| Compound | Space group | Case | Functional | Remark | Calculated band gap [eV] | experimental value |
|---|---|---|---|---|---|---|
| CoPt2Ni9 | P-3m1 | - | PBEsol+DMFT | - | 0.0 | - |
| CuAuLi8 | I41/a | +0.5% biaxial strain in the (001) plane | HSE12s | - | 0.0 | - |
| tetragonal Pd2Pt2Ba2Sb3 | I-4m2 | - | HSE12s | - | 0.0 | - |
| tetragonal Pt8Rh | I4/mmm | -1.5% uniaxial strain along [001] | HSEsol | - | 0.0 | - |
| orthorhombic Zn5MgS6 | C222 | -3% uniaxial strain along [001], other dimensions held | hybrid DFT (HSE06) | - | 3.6 | - |
| tetragonal GaNi2W | P4/mmm | - | DFT (LDA) | - | 0.0 | - |
| Sc2AlGaN4 | Pm | at 5 GPa | hybrid DFT (HSE06) | - | 2.8 | - |
| tetragonal ScGeTaO6 | P42nm | - | revPBE0 | - | 4.8 | - |
| orthorhombic WInN3 | Pmc21 | +2% biaxial strain in the (001) plane | hybrid DFT (HSE06) | - | 1.9 | - |
| InGaO3 | P61 | -1% uniaxial strain along [0001] | HSEsol | - | 3.5 | unstrained InGaO3 (β-Ga2O3 type, C2/m): band gap = 3.3 eV (approximate) |
| trigonal Zn4Cd2SeTe5 | P3m1 | - | hybrid DFT (HSE06) | - | 1.2 | - |
| monoclinic TaLuSe4 | P2/c | at 0.5 GPa | HSE12s | - | 1.1 | - |
| orthorhombic ZnMg3Cu4Ag | Fmm2 | - | HISS | - | 0.0 | - |
| Y3ScPt4Ag4 | Cm | - | hybrid DFT (HSE06) | - | 0.0 | - |
| monoclinic C4HClN2S2 | P21/c | at 1.5 GPa | rVV10 | - | 1.4 | - |
| anti-CdI2-type Ti2O | P-3m1 | -1% uniaxial strain along [1-100] | PBEsol+DMFT | - | 0.0 | - |
| trigonal AlGa2N2As | P3m1 | on the lattice of Ga2AlN2P | DFT (PBEsol) | - | 0.0 | - |
| tetragonal Cs2HAuBr6 | I4/mmm | on the lattice of Cs2HAuI6 | hybrid DFT (HSE06) | - | 2.3 | - |
| orthorhombic Sc3SbIn2F14 | Imm2 | at 5 GPa | DFT (PBEsol) | - | 3.6 | - |
| monoclinic PtTiS2Se2 | Pm | - | rev-vdW-DF2 | doubtful: the gap is so narrow that the bands may be crossed or inverted | 0.1 | - |
| KTlAu2I4 | I222 | -3.6% biaxial strain in the (010) plane | DFT (LDA) | - | 2.5 | - |
| CaMgCoGa2 | P4/mmm | - | DFT (PBEsol) | - | 0.0 | - |
| InGa4AlP6 | Pmm2 | +1% uniaxial strain along [001] | hybrid DFT (HSE06) | - | 2.2 | - |
| FeAgO4 | I-4 | -0.8% biaxial strain in the (100) plane | hybrid DFT (HSE06) | doubtful | 0.6 | - |
| trigonal Bi2PrZn3 | P-3m1 | +1.2% biaxial strain in the (0001) plane | hybrid DFT (HSE06) | - | 0.0 | - |
| trigonal ordered In0.5Ga0.5P | P3m1 | +3% biaxial strain in the (0001) plane | hybrid DFT (HSE06) | - | 1.0 | unstrained In0.5Ga0.5P (phase not stated): band gap = 1.8 eV |
| orthorhombic ordered Sr2InZn3Sn1.5Ge2.5 | Fmm2 | - | DFT (r2SCAN) | - | 0.0 | - |
| trigonal GeSi5 | P-3m1 | +2% uniaxial strain along [0001] | DFT (LDA) | - | 0.2 | - |
| monoclinic Pt3SSe5 | Cm | - | rev-vdW-DF2 | - | 0.0 | - |
| tetragonal AlFe2Mn | P4/mmm | - | HISS | - | 0.0 | - |
| tetragonal MnMgSe2 | P-4m2 | at 1.5 GPa | GW (G0W0 from HSE06) | - | 3.1 | - |
| monoclinic ordered Zr0.5Ti1.5CoPb | Pm | - | DFT (LDA) | - | 0.0 | - |